| Crystal | Case | Theory | Remark | Result |
|---|---|---|---|---|
| amorphous InGaZnO4 of low density (5.24 g/cm³) | In atom (bonded to 6 O at 2.08 to 2.63 Å), defect-free, quenched sample 1 | r2SCAN meta-GGA | such values missed their lab check, which had only other elements; a learned potential made the glass; the sign means little, as η is near 1 | ¹¹⁵In NMR quadrupolar coupling parameter C_Q 207 MHz; electric-field-gradient (EFG) asymmetry η 0.96 |
| amorphous In2O3 | In atom (bonded to 6 O; to 5 O without the defect; 2.63 Å from the defect) at interstitial H (charge -1; as a hydroxyl; nearest metals In at 2.6 Å, In at 2.7 Å, In at 2.8 Å, In at 2.9 Å and In at 2.9 Å) | r2SCAN meta-GGA | such values missed their lab check, which had only other elements; a learned potential made the glass; it may ionize in a larger cell; metals trap two of the electrons, and in HSE06 such forms are almost never as stable as charge +1; includes a lasting rearrangement of the glass | ¹¹⁵In NMR quadrupolar coupling parameter C_Q -332 MHz; electric-field-gradient (EFG) asymmetry η 0.15 |
| amorphous multicomponent oxide with In, Ga and Zn cations in a mole ratio of 2:2:1 | In atom (bonded to 5 O at 2.05 to 2.27 Å), undefected host, quenched structure no. 6 | r²SCAN with semicore states | such values missed their lab check, which had only other elements; a learned potential made the glass; the sign means little, as η is near 1 | ¹¹⁵In NMR quadrupolar coupling parameter C_Q -169 MHz |
| amorphous ternary oxide containing indium and gallium in a mole ratio of 1 to 1 | In atom (neighbours O at 2.07, 2.12, 2.16, 2.22, 2.42 and 2.48 Å; nearest metal Ga at 3.01 Å; 2.65 Å from the defect) at an O vacancy (charge +2; the missing O was bonded to 2 In and 1 Ga; nearest metals Ga at 2.5 Å, In at 2.5 Å, In at 2.6 Å, Ga at 2.7 Å and In at 3.4 Å) | LAK on r²SCAN geometries | such values missed their lab check, which had only other elements; a learned potential made the glass | ¹¹⁵In NMR quadrupolar coupling parameter C_Q 325 MHz; electric-field-gradient (EFG) asymmetry η 0.65 |
| amorphous In-Ga-Zn oxide (In:Ga:Zn = 4:2:3) | In atom (bonded to 6 O at 2.10 to 2.32 Å) (the higher in coupling of 2 such), defect-free, quenched sample 5 | r2SCAN meta-GGA | such values missed their lab check, which had only other elements; a learned potential made the glass | ¹¹⁵In NMR quadrupolar coupling parameter C_Q -143 MHz; electric-field-gradient (EFG) asymmetry η 0.27 |
| amorphous In-Ga-Zn oxide (In:Ga:Zn = 2:3:1) | In atom (bonded to 6 O; 3.59 Å from the defect) at an O vacancy holding two H (charge +2; as one H on metal and a hydroxyl; the missing O was bonded to 1 In and 2 Ga; nearest metals Ga at 2.0 Å, In at 2.0 Å, Ga at 2.5 Å, Zn at 3.5 Å and Ga at 3.5 Å) | HSE06 on r²SCAN geometries | such values missed their lab check, which had only other elements; a learned potential made the glass; the sign means little, as η is near 1 | ¹¹⁵In NMR quadrupolar coupling parameter C_Q -113 MHz |
| amorphous multicomponent oxide with In, Ga and Zn cations in a mole ratio of 3:1:2 | In atom (bonded to 5 O; to 6 O without the defect; 2.47 Å from the defect) at an O vacancy holding one H (charge -1; as H on metal; the missing O was bonded to 3 In and 1 Zn; nearest metals Zn at 1.7 Å, In at 2.1 Å, In at 2.4 Å, In at 2.5 Å and In at 3.5 Å) | r2SCAN meta-GGA | such values missed their lab check, which had only other elements; a learned potential made the glass; it may ionize in a larger cell; metals trap two of the electrons, and in HSE06 such forms are almost never as stable as charge +1 | ¹¹⁵In NMR quadrupolar coupling parameter C_Q -91 MHz; electric-field-gradient (EFG) asymmetry η 0.64 |
| amorphous multicomponent oxide with In, Ga and Zn cations in a mole ratio of 5:1:3 | In atom (bonded to 5 O at 2.07 to 2.20 Å), undefected host, quenched structure no. 3 | HSE06 on r²SCAN geometries | such values missed their lab check, which had only other elements; a learned potential made the glass | ¹¹⁵In NMR quadrupolar coupling parameter C_Q -227 MHz |
| amorphous multicomponent oxide with In, Ga and Zn cations in a mole ratio of 5:1:6 | In atom (bonded to 5 O at 2.07 to 2.23 Å), undefected host, quenched structure no. 1 | LAK on r²SCAN geometries | such values missed their lab check, which had only other elements; a learned potential made the glass; the sign means little, as η is near 1 | ¹¹⁵In NMR quadrupolar coupling parameter C_Q 207 MHz |
| amorphous In-Ga-Zn oxide (In:Ga:Zn = 3:1:1) | In atom (bonded to 5 O; 2.80 Å from the defect) at interstitial H (charge -1; as H on metal; nearest metals In at 2.0 Å, In at 2.0 Å, In at 2.8 Å, In at 2.9 Å and In at 3.0 Å) | HSE06 on r²SCAN geometries | such values missed their lab check, which had only other elements; a learned potential made the glass; usually not the lowest form at this charge; includes a lasting rearrangement of the glass | ¹¹⁵In NMR quadrupolar coupling parameter C_Q 248 MHz |
| amorphous ternary oxide containing indium and zinc in a mole ratio of 5 to 1 | In atom (bonded to 6 O at 2.09 to 2.27 Å), undefected host, quenched structure no. 2 | r²SCAN with semicore states | such values missed their lab check, which had only other elements; a learned potential made the glass | ¹¹⁵In NMR quadrupolar coupling parameter C_Q -161 MHz |
| amorphous ternary oxide containing indium and zinc in a mole ratio of 2 to 1 | In atom (bonded to 5 O; to 6 O without the defect; 3.79 Å from the defect) at interstitial H (charge -1; as a hydroxyl; nearest metals Zn at 2.5 Å, Zn at 2.6 Å, In at 2.6 Å, In at 2.6 Å and In at 2.8 Å) | HSE06 on r²SCAN geometries | such values missed their lab check, which had only other elements; a learned potential made the glass; it may ionize in a larger cell; metals trap two of the electrons, and in HSE06 such forms are almost never as stable as charge +1; includes a lasting rearrangement of the glass | ¹¹⁵In NMR quadrupolar coupling parameter C_Q 236 MHz |
| amorphous multicomponent oxide with In, Ga and Zn cations in a mole ratio of 4:1:1 | In atom (bonded to 6 O; 3.17 Å from the defect) at interstitial H (charge +1; as a hydroxyl; nearest metals Zn at 2.3 Å, In at 2.6 Å, Ga at 2.7 Å, In at 2.7 Å and In at 2.9 Å) | HSE06 on r²SCAN geometries | such values missed their lab check, which had only other elements; a learned potential made the glass; includes a lasting rearrangement of the glass | ¹¹⁵In NMR quadrupolar coupling parameter C_Q -163 MHz |
| amorphous In-Zn oxide (In:Zn = 1:1) | In atom (with a share of the trapped electrons; neighbours O at 2.06, 2.15 and 2.17 Å; nearest metal In at 2.78 Å; 2.25 Å from the defect) at interstitial H (charge -1; as a hydroxyl; nearest metals In at 2.3 Å, In at 2.7 Å, Zn at 2.8 Å, In at 2.8 Å and Zn at 3.0 Å) | HSE06 on r²SCAN geometries | such values missed their lab check, which had only other elements; a learned potential made the glass; it may ionize in a larger cell; metals trap two of the electrons, and in HSE06 such forms are almost never as stable as charge +1; includes a lasting rearrangement of the glass | ¹¹⁵In NMR quadrupolar coupling parameter C_Q -374 MHz; electric-field-gradient (EFG) asymmetry η 0.70 |
| amorphous multicomponent oxide with In, Ga and Zn cations in a mole ratio of 2:1:1 | In atom (bonded to 5 O and 1 H; to 6 O without the defect; 2.15 Å from the defect) at an O vacancy holding two H (charge +2; as one H on metal and a hydroxyl; the missing O was bonded to 1 In, 1 Ga and 1 Zn; nearest metals Ga at 1.8 Å, Zn at 2.1 Å, In at 2.1 Å, Ga at 3.0 Å and Zn at 3.6 Å) | r2SCAN meta-GGA | such values missed their lab check, which had only other elements; a learned potential made the glass; includes a lasting rearrangement of the glass | ¹¹⁵In NMR quadrupolar coupling parameter C_Q -253 MHz; electric-field-gradient (EFG) asymmetry η 0.87 |